Calculated properties

Within r²SCAN, Ca$_{3}$In$_{11}$ [#71] is found to have an energy above hull (E$_{hull}$) of 41 meV/atom.

Within r²SCAN, ZrTiMn$_{4}$ [#12] is found to have an energy above hull (E$_{hull}$) of 9 meV/atom.

SrV$_{6}$O$_{11}$ [#11] was studied in r²SCAN+U, where its energy above hull (E$_{hull}$) equals 5 meV/atom.

Na$_{3}$Np$_{2}$VN$_{6}$ [#12] was studied in r²SCAN, where its energy above hull (E$_{hull}$) equals 95 meV/atom.